{"formula": "clean GaAs(110) with adsorbed F2", "case": "coverage 0.74 per nm², reacted: split into F (on As) and F (on Ga), 1 F-F bond opened", "xc": "r²SCAN+rVV10", "dispersion component of the adsorption energy from the nonlocal correlation functional [eV]": -0.08}